Compound	Symmetry	System	Theory	Result
W2MoC3	No. 187	neutral point defect W_Mo, periodic cell with 24 atoms	r²SCAN	density of states within about 0.4 eV of the Fermi level 0.157 states/eV per atom
RbZnBr3	No. 194	-	GGA-PBE	mean electron effective mass 0.33 electron masses
MnAu2	No. 139	(1 1 0) face, 11.8-Å-thick slab	GGA-PBEsol	net magnetic moment 1.4 μB per atom
TiMoS2Se2	P3m1	-	r2SCAN+rVV10	density of states within about 0.4 eV of the Fermi level 0.272 states/eV per atom